DFT results

With r²SCAN+rVV10 shifted to the HSE06 gap, we obtain for C14H14S2 in No. 4 a refractive index at 589 nm for light polarized at 13° to a of 1.83, a RI at 589 nm (along b) of 1.89 and a n (λ = 589 nm, E at 16° to c) of 1.92. Calculations on Ra2LaPaO6 in No. 12 with r²SCAN shifted to the HSE06 gap yield a RI at 589 nm (along b) of 1.98, a refractive index n for 589 nm light polarised nearly normal to the b–c plane of 1.98 and a n (λ = 589 nm, E at 5° to c) of 2.00.